rhombohedral AlB4As5 [R3m] by PET-MAD-S 1.6 (machine-learned potential) -> ΔEf -0.1 eV atom⁻¹
tetragonal PtIn2 [I4/mcm] by PBE -> ΔEf -0.4 eV atom⁻¹
rhombohedral CoNi2Cu2 [R3m] by MACE-MPA-0 (machine-learned potential) -> ΔEf 0.0 eV atom⁻¹
rhombohedral ScV [R-3m] by PBE (remark: doubtful) -> ΔEf 0.4 eV atom⁻¹
TlCuNiO2 [Pnma] by PBE+U -> ΔEf -0.6 eV atom⁻¹
hexagonal Co2Pd2SiGe [P-6m2] by PET-OMat-S (machine-learned potential) (remark: not the ground state) -> ΔEf -0.2 eV atom⁻¹
tetragonal CoNiB2 [P4/mmm] by LDA (remark: doubtful: it includes the strain energy of another functional's geometry) -> ΔEf -0.1 eV atom⁻¹
CsCl-type MgSc, optimized from the CsCl prototype by PBE -> ΔEf 0.0 eV atom⁻¹